When tungsten at an interstitial site in m-HfO2 (net spin 0 μB at charge +2 and 1 μB at charge +1) is calculated with HISS (remark: the host also self-traps holes; such values missed their lab check), the free-to-bound emission linewidth at 0 K (hole capture in charge state +1) is 0.39 eV.
When HCOOH adsorbed on Mo(321) precovered with 6.3 Br per nm² (1.11 nm² cell) is calculated with optB88-vdW//rev-vdW-DF2 (remark: the same calculation in rev-vdW-DF2 missed its lab check on clean surfaces), the adsorbate binding energy (negative = attractive) is -0.87 eV and the change in adsorption energy relative to the clean surface (positive = weaker binding) is 0.89 eV.